Calculated properties

Zr₂ReNi (space group Fm-3m), (111) surface plane
functional: r2SCAN+rVV10
E_vac − EF: 3.54 eV

copper Σ5(310) tilt boundary with tantalum as a segregated impurity
functional: VASP (PBEsol)
interfacial energy of the grain boundary: 0.059 J/m2
average segregation energy: -1.22 eV per solute
embrittling potency of the solute: -1.01 eV per solute
E_seg of the least bound solute: -1.22 eV